First-principles data

* pristine Mo(110), surface Mo atom (bonded to 10 Mo, and to Cl and Hf of the adsorbate; 0.1 Å below the adsorbate-free surface's top heavy atom) beside reacted HfCp2Cl2 (split into C10H9ClHf (on Mo), H (on Mo) and Cl (on Mo)), coverage 0.89 per nm²: r2SCAN ΔSCF on r2SCAN+rVV10 geometries (remark: its lab check passed, but had no case like this; other products may be lower) Mo 3d5/2 core-level binding energy (CLBE, Fermi-level reference, aligned to one measured peak) 227.51 eV, XPS chemical shift of Mo 3d5/2 from the substrate component -0.39 eV, Mo 3d5/2 BE shift from the substrate line (initial-state part only) -0.30 eV, ΔBE_final(Mo 3d5/2) vs. substrate peak -0.09 eV